Computed values

Sb substituting for As (site 1 of 2) in Ga3P2As [R3] (1 in 4) was studied in r²SCAN, where its theoretical max. energy gap near E_F equals 1.179 eV and its theoretical highest occupied to lowest unoccupied eigenvalue gap equals 1.179 eV.